r²SCAN + Landauer transport run on Mo-decorated Σ5 (310)[001] symmetric tilt GB in face-centred cubic Rh, substituting for Rh, 4.38 solute atoms per nm² (remark: this method missed its lab check on pure metals' clean boundaries; may not be converged) finished: ΔRA relative to the clean boundary = 0.13 fΩ m², resistance-area product = 0.654 fΩ m², mean reflection coefficient for electrons = 60.7 %, G/A (Landauer) = 0.9284 ×10¹⁵ S/m²
r²SCAN + Landauer transport run on asymmetric Σ17 GB (1 -5 5)∥(-7 -1 1) in bcc Mo, θ = 61.9°, with C on an interstitial site, site ranked 61 of 64 from the most stable by a learned potential, 0.71 solute atoms per nm² (remark: this method missed its lab check on pure metals' clean boundaries) finished: ΔRA relative to the clean boundary = 0.051 fΩ m², resistance-area product = 1.00 fΩ m², mean electron reflectance with the (1 -5 5) grain as the incident side = 53.4 %, mean electron reflectance with the (-7 -1 1) grain as the incident side = 55.9 %, G/A (Landauer) = 0.5449 ×10¹⁵ S/m²
PBEsol + Landauer transport run on Sn impurity at the hcp Ru (11-21)[1-100] symmetric tilt GB, substituting for Ru, 4.77 solute atoms per nm² (remark: the same calculation in r2SCAN missed its lab check on pure metals' clean boundaries; the solute changed the boundary's structure; may not be converged) finished: ΔRA relative to the clean boundary = 0.31 fΩ m², resistance-area product = 0.708 fΩ m², mean reflection coefficient for electrons = 52.5 %, G/A (Landauer) = 0.7421 ×10¹⁵ S/m²
r²SCAN + Landauer transport run on B at the Σ3 (111)[1-10] symmetric tilt grain boundary (coherent twin) in fcc Cu, interstitial, 1.51 solute atoms per nm² (remark: this method missed its lab check on pure metals' clean boundaries; the solute hardly binds there; the solute's site lies off the boundary plane; may not be converged) finished: ΔRA relative to the clean boundary = 0.098 fΩ m², resistance-area product = 0.123 fΩ m², mean reflection coefficient for electrons = 12.1 %, G/A (Landauer) = 0.9816 ×10¹⁵ S/m²